Computed values

## unpassivated Rh(111) surface, reaction F* + H* → HF (ligand's removal by adsorbed hydrogen; following HF → F* + H*), 0.99 nm² cell
r2SCAN+rVV10 results
remark: r2SCAN+rVV10's magnetism here may be an artefact
d(H–F) at the TS (bond formed): 1.40 angstrom
TS bond length r(H–Rh), shortest of 3 bonds broken in the reaction: 1.70 angstrom
TS bond length r(H–Rh), longest of 3 bonds broken in the reaction: 2.81 angstrom
TS bond length r(F–Rh), shortest of 3 bonds broken in the reaction: 3.54 angstrom
TS bond length r(F–Rh), longest of 3 bonds broken in the reaction: 5.39 angstrom
lower bound on the imaginary vibrational wavenumber of the transition state: 659 cm-1

## TiN(111), with a full layer of F in the places of the next N, reaction F* + aniline → NHPh* + HF, 0.93 nm² cell
r2SCAN+rVV10 results
d_TS(H–F) of the bond formed in the reaction: 1.00 angstrom
d_TS(N–Ti) of the bond formed in the reaction: 2.22 angstrom
d_TS(H–N) of the bond cleaved in the reaction: 1.50 angstrom
smallest of the 3 scissile fluorine–titanium bond distances at the transition state: 2.49 angstrom
longest fluorine–titanium distance in the transition state among the 3 such bonds broken in the reaction: 3.89 angstrom
lower bound on the magnitude of the imaginary vibrational frequency at the transition state: 141 cm-1